With DD-PBE0 on HSE06 geometries, we obtain for a defect pair of S on the O site and C on the O site in m-hafnium(IV) oxide (charge +1, spin 1/2, on the O site with 3 Hf at a mean 2.08 Å and the O site with 3 Hf at a mean 2.08 Å, about C1 symmetry, nucleus: O with 3 Hf at 2.04 to 2.16 Å, 3.93 Å from the atom with the most spin) an isotropic ¹⁷O hyperfine coupling a of -5.80 MHz, an axial ¹⁷O hyperfine coupling b (A∥ = a + 2b) of -3.39 MHz, a quadrupole coupling eQVzz/h of ¹⁷O of 1.08 MHz and a net spin on the atom (in its Voronoi cell) of 0.021 electrons.
With HSE06 hybrid DFT, we obtain for Ag on the Hf site in ordered Hf0.5Zr0.5O2 (Pc, monoclinic) (polar orthorhombic phase, Hf and Zr in alternate (001) planes, charge 0, spin 1/2, about C1 symmetry, nucleus: O with 1 Ag at 2.06 Å, 2 Zr at 2.15 to 2.31 Å and 1 Hf at 2.19 Å, 2.64 Å from the atom with the most spin) an isotropic ¹⁷O hyperfine coupling a of -4.49 MHz, an axial ¹⁷O hyperfine coupling b (A∥ = a + 2b) of -2.98 MHz, a quadrupole coupling eQVzz/h of ¹⁷O of -5.07 MHz, a field-gradient asymmetry η of 0.21, a net spin on the atom (in its Voronoi cell) of 0.015 electrons and a net s spin on the atom (in its PAW sphere) of 0.001 electrons.
With r²SCAN on HSE06 geometries, we obtain for a defect pair of Si on the Al site and C on the O site in α-aluminum(III) oxide (charge +2, spin 1/2, about C1 symmetry, nucleus: O with 1 Si at 1.78 Å and 3 Al at 1.86 to 2.13 Å, 2.63 Å from the atom with the most spin) (remark: in a test radical the isotropic part was over 25% off the all-electron value) an isotropic ¹⁷O hyperfine coupling a of -11.3 MHz and an axial ¹⁷O hyperfine coupling b (A∥ = a + 2b) of -4.88 MHz.
With r²SCAN on HSE06 geometries, we obtain for a defect pair of a F interstitial and Cl on the O site in monoclinic zirconium(IV) oxide (P21/c, monoclinic) (charge -1, spin 1/2, on the O site with 3 Zr at a mean 2.09 Å, about C1 symmetry, nucleus: O with 4 Zr at 2.12 to 2.27 Å, 2.12 Å from the atom with the most spin) (remark: in a test radical the isotropic part was over 25% off the all-electron value) an isotropic ¹⁷O hyperfine coupling a of -2.80 MHz and an axial ¹⁷O hyperfine coupling b (A∥ = a + 2b) of -5.89 MHz.